Simulation summary

MnFeTi2O6 in R3, #146 was studied in HSE06 hybrid DFT, where its net magnetization equals 0.10 Bohr magnetons per atom.

Within DFT (PBEsol), TiNb3O in P4/nmm is found to have a net magnetization of 0.00 Bohr magnetons per atom.